r2SCAN+rVV10 predicts that initially bare (110)-oriented rutile SnO₂ after replacement of 2.3 × 10¹⁴ O atoms/cm² with 2 F per atom removed (1.29 nm² surface cell) (remark: sensitive to the slab's thickness) has a number of severed backbonds in the slab cell of 0.
r2SCAN+rVV10 gives 4H-SiC(0001) with each top Si singly capped by H, 6.1 H per nm² of which are replaced by Br (0.98 nm² surface cell) (remark: on the hexagonally stacked one of this polytype's two terraces) a number of severed backbonds in the slab cell of 0.